Relaxed structures from a DFT study of Co on Sn's site in Zn2SnO4 (P4122)

They can include metastable forms and reference structures, such as a clean host or a free molecule. Learned potentials proposed many of the starting structures, and made any amorphous part.

A periodic cell (CoO64Sn15Zn32, charge +1, net moment 2 μB), relaxed in DD-RSH-CAM with forces of up to 0.15 eV/Å left:
112
Lattice="6.133 6.133 -8.6148 6.133 -6.133 -8.6148 -6.133 6.133 -8.6148" pbc="T T T"
Zn 4.746 6.131 -23.712
O 4.525 3.19 -21.628
O 4.555 6.042 -21.603
Zn 6.129 4.739 -21.53
O 7.734 3.196 -21.439
Zn 4.585 7.664 -20.468
O 2.944 4.539 -19.489
Sn 7.582 3.062 -19.394
O 6.231 4.553 -19.441
O 6.212 1.57 -19.309
O 9.063 1.594 -19.279
O 2.932 7.735 -19.278
O 2.923 1.563 -19.148
Zn 4.596 4.577 -18.304
O 7.694 0.109 -17.278
O 1.562 2.905 -17.311
O 7.727 2.939 -17.338
O 1.574 6.215 -17.28
O 1.596 9.05 -17.33
O 1.691 -0.002 -17.193
O 10.727 0.128 -17.199
Sn 9.197 1.449 -17.231
Zn 6.163 1.506 -17.208
Co 3.063 1.596 -17.224
O 4.561 6.219 -17.177
Zn -0.004 7.525 -17.222
Sn 3.065 7.561 -17.232
O 4.556 2.915 -17.148
Zn 1.532 4.575 -16.158
Zn 1.553 10.568 -16.049
O 3.231 1.535 -15.306
O -0.073 1.577 -15.18
O 9.336 1.59 -15.184
O 3.202 7.747 -15.186
O 6.004 -1.522 -15.058
O 6.027 1.575 -15.139
Sn -1.459 3.062 -15.068
Sn 4.659 3.078 -15.117
Zn -1.405 6.136 -15.072
Zn 4.746 6.145 -15.074
O -0.093 7.713 -15.121
Sn -1.465 9.19 -15.062
O 3.232 -1.561 -14.972
O 9.331 -1.593 -14.975
O 3.191 4.533 -14.983
O -0.105 4.552 -15.023
O 6.037 4.552 -15.037
O -0.096 10.676 -15.015
Zn 4.728 0.071 -14.905
Zn 1.569 1.537 -14.044
Zn 7.683 1.542 -13.995
Zn 1.546 7.664 -13.997
O 4.537 3.185 -13.059
O 4.552 -2.924 -13.028
O -1.604 3.197 -13.025
O -1.594 6.043 -12.951
O 4.556 6.036 -12.979
Sn 3.067 -1.461 -12.905
Sn 9.2 -1.451 -12.926
Zn 6.141 -1.426 -12.893
O 1.59 -0.092 -12.897
O 4.557 -0.095 -12.915
O 7.705 -0.099 -12.874
Zn 0.001 4.741 -12.938
Sn 3.066 4.672 -12.933
Zn 6.128 4.721 -12.934
O 1.581 6.035 -12.872
O 7.732 -2.943 -12.797
O 1.607 3.183 -12.84
O 7.717 3.201 -12.822
Zn 4.584 7.675 -11.853
Zn 4.582 1.57 -11.824
Zn -1.576 7.676 -11.808
O 2.926 -1.597 -10.869
O -3.228 4.55 -10.875
O 2.938 4.536 -10.883
O 6.235 -1.592 -10.803
Zn 1.4 0.001 -10.771
Zn 7.523 0.001 -10.768
Sn 1.468 3.052 -10.79
Sn 7.572 3.063 -10.77
O 0.1 4.536 -10.847
O 6.241 4.576 -10.812
Zn 1.393 6.125 -10.765
O 6.238 -4.552 -10.709
Sn 7.62 -3.062 -10.739
O 0.091 1.58 -10.728
O 2.933 1.588 -10.664
O 6.22 1.583 -10.713
Zn -1.547 4.418 -9.814
Zn 4.582 -1.518 -9.697
Zn 4.594 4.595 -9.69
O -1.658 6.207 -8.795
Zn 6.062 -4.539 -8.663
O 1.58 0.096 -8.667
O 1.589 2.941 -8.732
O 4.549 0.102 -8.563
Zn 0.006 1.394 -8.624
Sn 3.061 1.462 -8.616
O 4.514 -3.174 -8.51
O -1.598 2.924 -8.519
O 4.538 2.942 -8.502
Zn 1.55 -1.532 -7.542
Zn 1.539 4.595 -7.547
O 3.198 1.589 -6.567
O -0.087 1.599 -6.517
Sn -1.443 3.079 -6.467
O 3.199 -1.596 -6.358
Zn 1.55 1.557 -5.394
Sn 3.055 -1.454 -4.321
O 1.575 -0.085 -4.273
Zn 1.401 0.038 -2.224

A periodic cell (CoO64Sn15Zn32, net moment 1 μB), relaxed in DD-RSH-CAM with forces of up to 0.11 eV/Å left:
112
Lattice="6.133 6.133 -8.6148 6.133 -6.133 -8.6148 -6.133 6.133 -8.6148" pbc="T T T"
Zn 4.731 6.134 -23.696
O 4.539 3.195 -21.635
O 4.553 6.036 -21.592
Sn 3.065 4.673 -21.532
Zn 6.136 4.738 -21.536
O 7.734 3.199 -21.436
Zn 4.582 7.673 -20.467
O 2.944 4.541 -19.484
Sn 7.593 3.07 -19.389
O 6.234 4.558 -19.438
O 6.231 1.581 -19.337
O 9.072 1.593 -19.28
O 2.927 7.731 -19.281
O 2.94 1.554 -19.162
Zn 4.59 4.562 -18.293
O 1.667 0.099 -17.257
O 7.684 0.111 -17.279
Zn 6.086 1.467 -17.253
O 1.599 2.918 -17.314
O 7.731 2.94 -17.342
O 1.575 6.228 -17.281
O 1.599 9.07 -17.337
O 4.461 0.103 -17.208
O 10.714 0.111 -17.186
Zn 0.044 1.469 -17.212
Co 3.066 1.512 -17.233
Sn 9.199 1.452 -17.232
O 4.535 2.92 -17.151
O 4.557 6.228 -17.184
Sn 3.066 7.579 -17.232
Zn 1.542 4.561 -16.171
Zn 7.669 4.59 -16.161
O 3.19 1.555 -15.303
O 9.326 1.593 -15.184
O 3.205 7.731 -15.184
Zn 4.673 0.022 -15.078
O -0.099 1.581 -15.129
O 6.015 1.569 -15.147
Sn -1.461 3.069 -15.077
Sn 4.646 3.06 -15.128
Zn -1.402 6.138 -15.075
Zn 4.737 6.129 -15.081
O -0.09 7.714 -15.125
Sn -1.452 9.199 -15.071
O 3.209 -1.604 -14.958
O 9.333 -1.595 -14.97
O 3.188 4.542 -14.98
O 6.027 4.544 -15.041
O -0.102 4.558 -15.027
O -0.084 10.688 -15.035
Zn 1.565 1.541 -14.049
Zn 7.653 1.54 -14.016
Zn 1.55 7.673 -13.998
O 4.517 3.179 -13.062
O 4.552 -2.933 -13.026
O 4.552 -0.091 -12.973
O -1.602 3.198 -13.029
O -1.59 6.044 -12.959
O 4.557 6.034 -12.97
Sn 3.072 -1.457 -12.911
Zn 6.134 -1.406 -12.914
O 1.59 -0.089 -12.892
O 7.708 -0.099 -12.879
Zn -0.004 4.738 -12.929
Sn 3.067 4.673 -12.933
Zn 6.131 4.727 -12.936
O 1.579 6.036 -12.873
O 7.748 -2.954 -12.788
O 1.593 3.195 -12.83
O 7.713 3.2 -12.824
Zn 4.579 1.55 -11.855
Zn -1.566 7.673 -11.801
O 2.938 -1.592 -10.872
O -3.211 4.529 -10.892
O 2.931 4.538 -10.88
O 6.238 -1.589 -10.809
Zn 1.401 0.005 -10.776
Zn 7.528 -0.004 -10.769
Sn 1.45 3.067 -10.779
Sn 7.575 3.064 -10.774
O 0.082 4.556 -10.815
O 6.243 4.577 -10.803
Zn 1.4 6.134 -10.769
O 6.249 -4.564 -10.703
Sn 7.619 -3.074 -10.723
O 0.09 1.581 -10.725
O 2.929 1.597 -10.666
O 6.217 1.58 -10.723
Zn 4.595 -1.543 -9.69
Zn -1.584 4.555 -9.733
Zn 4.592 4.596 -9.692
O 1.579 0.098 -8.668
O 1.593 2.939 -8.727
O 4.553 0.098 -8.568
Zn 0.001 1.398 -8.621
Zn 6.131 1.397 -8.614
Sn 3.066 1.458 -8.617
O 4.534 -3.192 -8.508
O -1.601 2.938 -8.514
O 4.539 2.939 -8.508
Zn -4.551 4.551 -7.5
Zn 1.539 4.596 -7.543
O 3.203 1.597 -6.569
O -0.086 1.58 -6.512
Sn -1.443 3.065 -6.461
O 3.194 -1.592 -6.364
O -0.111 4.576 -6.431
Zn 1.553 1.551 -5.381
Sn 3.06 -1.457 -4.324
O 1.58 -0.091 -4.263
Zn -1.521 1.54 -3.219
Zn 1.458 0.022 -2.16

A periodic cell (CoO64Sn15Zn32, net moment 3 μB), relaxed in DD-RSH-CAM:
112
Lattice="6.133 6.133 -8.6148 6.133 -6.133 -8.6148 -6.133 6.133 -8.6148" pbc="T T T"
Zn 4.748 6.136 -23.709
O 4.537 3.201 -21.643
O 4.555 6.046 -21.603
Zn 6.134 4.743 -21.531
O 7.733 3.2 -21.432
Zn 4.584 7.674 -20.458
O 2.949 4.542 -19.491
Sn 7.582 3.068 -19.384
O 6.233 4.561 -19.441
O 2.917 1.557 -19.259
O 6.22 1.581 -19.339
O 9.065 1.598 -19.275
O 2.928 7.727 -19.281
Zn 4.6 4.571 -18.297
O 7.69 0.096 -17.279
Zn 6.069 1.417 -17.253
O 1.621 2.854 -17.319
O 7.725 2.936 -17.337
O 1.587 6.203 -17.28
O 1.587 9.033 -17.332
O 4.411 0.146 -17.219
O 10.725 0.132 -17.196
Sn 9.178 1.449 -17.229
Co 3.133 1.537 -17.227
O 4.563 6.225 -17.184
Zn 0.006 7.515 -17.231
Sn 3.073 7.571 -17.233
O 4.542 2.947 -17.138
Zn 1.561 4.546 -16.16
Zn 7.666 4.588 -16.157
Zn 1.558 10.566 -16.06
O -0.079 1.581 -15.174
O 3.199 1.618 -15.216
O 9.334 1.591 -15.185
O 3.198 7.727 -15.183
Zn 4.661 0.023 -15.119
O 6.026 1.569 -15.147
Sn -1.459 3.066 -15.064
Sn 4.658 3.061 -15.1
Zn -1.395 6.129 -15.078
Zn 4.738 6.128 -15.075
O -0.09 7.712 -15.125
Sn -1.46 9.194 -15.074
O 3.202 -1.614 -14.957
O 9.335 -1.587 -14.979
O -0.093 4.545 -15.035
O 6.032 4.547 -15.028
O 3.199 4.561 -14.968
O -0.094 10.678 -15.025
Zn 7.653 1.541 -14.015
Zn 1.587 1.551 -14.044
Zn 1.548 7.67 -13.991
O 4.549 -2.934 -13.019
O 4.556 -0.093 -12.972
O -1.595 3.195 -13.025
O 4.54 3.206 -13.032
O -1.583 6.035 -12.971
O 4.555 6.043 -12.962
Sn 3.073 -1.45 -12.913
Zn 6.134 -1.399 -12.926
Sn 9.202 -1.45 -12.928
O 1.585 -0.088 -12.889
O 7.711 -0.094 -12.879
Zn 0.001 4.738 -12.921
Sn 3.068 4.683 -12.919
Zn 6.127 4.723 -12.932
O 1.577 6.041 -12.867
O 7.734 -2.935 -12.816
O 1.59 3.206 -12.82
O 7.723 3.196 -12.82
Zn 4.583 1.553 -11.86
Zn -1.584 7.673 -11.815
O 2.935 -1.59 -10.87
O -3.215 4.547 -10.876
O 2.929 4.544 -10.867
Sn 7.64 -3.086 -10.755
O 6.252 -1.606 -10.802
Zn 1.4 0.009 -10.777
Zn 7.532 -0.01 -10.77
Sn 1.447 3.07 -10.772
Sn 7.58 3.068 -10.769
O 0.079 4.558 -10.807
O 6.243 4.573 -10.809
Zn 1.389 6.135 -10.767
O 6.238 -4.561 -10.691
O 0.089 1.582 -10.721
O 2.93 1.598 -10.67
O 6.225 1.576 -10.725
Zn 4.594 -1.528 -9.705
Zn -1.569 4.616 -9.684
Zn 4.597 4.601 -9.694
Zn 6.076 -4.54 -8.652
O 1.583 0.096 -8.667
O 1.589 2.935 -8.721
O 4.555 0.098 -8.57
Zn 0.001 1.4 -8.619
Sn 3.067 1.459 -8.624
O -4.43 6.091 -8.62
O 4.518 -3.175 -8.508
O -1.603 2.942 -8.51
O 4.54 2.939 -8.51
Zn 1.532 4.59 -7.538
O 3.203 1.591 -6.573
O -0.088 1.58 -6.513
Sn -1.446 3.06 -6.458
O 3.199 -1.598 -6.361
O -0.116 4.571 -6.429
Zn 1.551 1.554 -5.392
Sn 3.064 -1.459 -4.316
O 1.579 -0.097 -4.285
Zn -1.541 1.546 -3.223
Zn 1.441 0.034 -2.215

A periodic cell (CoO64Sn15Zn32, charge -1), relaxed in DD-RSH-CAM with forces of up to 0.13 eV/Å left:
112
Lattice="6.133 6.133 -8.6148 6.133 -6.133 -8.6148 -6.133 6.133 -8.6148" pbc="T T T"
Zn 4.729 6.134 -23.696
O 4.541 3.197 -21.641
O 4.551 6.036 -21.588
Zn 6.137 4.739 -21.542
O 7.733 3.202 -21.434
Zn 4.581 7.679 -20.465
O 2.942 4.549 -19.487
O 6.239 1.578 -19.355
Sn 7.591 3.067 -19.384
O 6.229 4.554 -19.431
O 9.076 1.597 -19.283
Sn 1.503 3.035 -19.331
O 2.926 7.723 -19.283
O 2.958 1.577 -19.177
Zn 4.574 4.538 -18.287
O 7.7 0.103 -17.287
O 1.684 0.172 -17.259
Zn 6.037 1.393 -17.273
O 1.656 2.884 -17.304
O 7.731 2.94 -17.344
O 1.58 6.225 -17.275
O 1.597 9.075 -17.337
O 10.697 0.103 -17.178
O 4.448 0.172 -17.207
Zn 0.095 1.393 -17.192
Co 3.066 1.503 -17.232
Sn 9.198 1.455 -17.233
O 4.475 2.884 -17.161
O 4.552 6.225 -17.19
Zn 0.004 7.531 -17.23
Sn 3.066 7.59 -17.232
Zn 1.558 4.538 -16.179
Zn 7.662 4.579 -16.157
O 3.174 1.577 -15.288
Zn 4.644 0.015 -15.167
O 9.322 1.597 -15.183
O 3.205 7.723 -15.181
O -0.107 1.579 -15.11
O 6.021 1.572 -15.141
Sn 4.628 3.035 -15.134
Sn -1.459 3.069 -15.08
O 6.013 4.531 -15.051
Zn -1.4 6.135 -15.073
Zn 4.731 6.119 -15.084
O -0.091 7.711 -15.125
Sn -1.445 9.204 -15.076
O 3.2 -1.609 -14.968
O 9.331 -1.597 -14.971
O 3.19 4.549 -14.979
O -0.096 4.554 -15.034
O -0.084 10.693 -15.041
Zn 1.586 1.541 -14.07
Zn 7.642 1.541 -14.019
Zn 1.551 7.679 -13.999
O 4.521 3.184 -13.057
O 4.548 -2.934 -13.028
O 4.553 -0.094 -12.978
O -1.601 3.202 -13.03
O -1.586 6.045 -12.962
O 4.556 6.035 -12.97
Sn 3.072 -1.45 -12.925
Sn 9.196 -1.462 -12.917
Zn 6.133 -1.402 -12.922
O 1.585 -0.088 -12.888
O 7.709 -0.099 -12.88
Zn -0.005 4.739 -12.923
Sn 3.07 4.672 -12.935
Zn 6.132 4.731 -12.928
O 1.582 6.036 -12.877
O 7.744 -2.949 -12.793
O 1.591 3.198 -12.823
O 7.717 3.198 -12.822
Zn 4.582 1.546 -11.865
Zn -1.587 7.673 -11.78
O 2.939 -1.59 -10.877
O -3.201 4.524 -10.883
O 2.933 4.535 -10.88
O 6.252 -1.602 -10.8
Zn 1.399 0.002 -10.777
Zn 7.534 -0.015 -10.766
Sn 1.443 3.069 -10.772
Sn 7.579 3.065 -10.77
O 0.084 4.56 -10.81
O 6.238 4.564 -10.808
Zn 1.402 6.134 -10.769
O 6.244 -4.561 -10.709
O 0.09 1.577 -10.725
O 2.928 1.596 -10.667
O 6.222 1.574 -10.726
Zn -4.646 6.148 -10.684
Zn 4.602 -1.555 -9.693
Zn 4.596 4.6 -9.692
Zn -1.583 4.669 -9.664
O 1.578 0.096 -8.664
O 1.593 2.936 -8.723
O 4.553 0.097 -8.571
Zn -0.005 1.398 -8.62
Sn 3.065 1.457 -8.618
O 4.534 -3.193 -8.506
O -1.598 2.942 -8.513
O 4.539 2.936 -8.511
Zn -4.551 4.669 -7.572
Zn 1.535 4.601 -7.543
O 3.204 1.597 -6.569
O -0.089 1.574 -6.509
Sn -1.447 3.065 -6.465
O 3.193 -1.59 -6.359
O -0.106 4.564 -6.427
Zn 1.55 1.546 -5.37
Sn 3.06 -1.451 -4.311
O 1.579 -0.094 -4.257
Zn -1.51 1.542 -3.217

A periodic cell (CoO64Sn15Zn32, charge -1, net moment 4 μB), relaxed in DD-RSH-CAM with forces of up to 0.15 eV/Å left:
112
Lattice="6.133 6.133 -8.6148 6.133 -6.133 -8.6148 -6.133 6.133 -8.6148" pbc="T T T"
Zn 4.734 6.136 -23.697
O 4.542 3.205 -21.646
O 4.55 6.041 -21.591
Zn 6.134 4.74 -21.541
O 7.729 3.2 -21.433
Zn 4.582 7.68 -20.466
O 2.939 4.553 -19.49
Sn 7.586 3.067 -19.384
O 6.228 4.554 -19.433
O 2.94 1.592 -19.259
O 6.231 1.58 -19.349
O 9.07 1.595 -19.281
O 2.929 7.724 -19.282
Zn 4.579 4.548 -18.288
O 1.646 0.112 -17.267
O 7.701 0.104 -17.285
Zn 6.047 1.394 -17.262
O 1.627 2.916 -17.32
O 7.73 2.939 -17.342
O 1.579 6.226 -17.278
O 1.593 9.064 -17.34
O 4.484 0.113 -17.199
O 10.696 0.104 -17.179
Zn 0.085 1.393 -17.203
Co 3.066 1.445 -17.232
Sn 9.199 1.457 -17.233
O 4.553 6.226 -17.186
Sn 3.067 7.585 -17.232
O 4.506 2.917 -17.144
Zn 1.553 4.548 -16.177
Zn 7.664 4.578 -16.155
O 3.191 1.592 -15.206
O 9.328 1.595 -15.184
O 3.202 7.724 -15.182
Zn 4.659 0.017 -15.139
O -0.099 1.581 -15.116
O 6.029 1.572 -15.139
Sn 4.645 3.043 -15.113
Sn -1.454 3.067 -15.081
Zn -1.397 6.135 -15.076
Zn 4.735 6.122 -15.081
O -0.092 7.714 -15.127
Sn -1.449 9.202 -15.078
O 3.199 -1.607 -14.965
O 9.331 -1.593 -14.976
O 6.023 4.539 -15.039
O -0.095 4.555 -15.032
O 3.193 4.553 -14.974
O -0.09 10.688 -15.035
Zn 1.583 1.546 -14.042
Zn 7.653 1.544 -14.019
Zn 1.549 7.68 -13.999
O 4.541 -2.936 -13.027
O 4.553 -0.096 -12.969
O -1.597 3.2 -13.032
O 4.532 3.201 -13.038
O -1.584 6.042 -12.972
O 4.553 6.041 -12.969
Sn 3.069 -1.452 -12.921
Sn 9.196 -1.455 -12.922
Zn 6.133 -1.398 -12.923
O 1.583 -0.091 -12.878
O 7.712 -0.092 -12.882
Zn -0.002 4.74 -12.924
Sn 3.069 4.678 -12.928
Zn 6.132 4.735 -12.927
O 1.582 6.041 -12.874
O 7.732 -2.933 -12.812
O 1.59 3.205 -12.818
O 7.724 3.197 -12.824
Zn 4.585 1.55 -11.865
Zn -1.584 7.679 -11.808
O 2.935 -1.592 -10.874
O -3.199 4.526 -10.885
O 2.934 4.54 -10.874
O 6.242 -1.595 -10.811
Zn 1.396 0.002 -10.774
Zn 7.53 -0.012 -10.769
Sn 1.448 3.068 -10.771
Sn 7.582 3.066 -10.776
O 0.089 4.555 -10.815
O 6.237 4.562 -10.815
Zn 1.398 6.136 -10.768
O 6.236 -4.561 -10.711
Sn 7.621 -3.09 -10.737
O 0.091 1.581 -10.723
O 2.93 1.596 -10.666
O 6.223 1.577 -10.726
Zn 4.601 -1.555 -9.695
Zn -1.565 4.628 -9.677
Zn 4.599 4.602 -9.694
O 1.58 0.095 -8.664
O 1.593 2.937 -8.721
O 4.551 0.096 -8.571
Zn -0.003 1.397 -8.618
Zn 6.135 1.397 -8.617
Sn 3.065 1.456 -8.619
O 4.535 -3.194 -8.508
O -1.594 2.932 -8.511
O 4.538 2.936 -8.513
Zn -4.569 4.628 -7.559
Zn 1.532 4.602 -7.541
O 3.202 1.596 -6.571
O -0.091 1.577 -6.509
Sn -1.45 3.065 -6.461
O 3.197 -1.592 -6.362
O -0.106 4.563 -6.42
Zn 1.548 1.55 -5.371
Sn 3.062 -1.452 -4.314
O 1.579 -0.096 -4.266
Zn -1.521 1.544 -3.217
Zn 1.472 0.017 -2.096
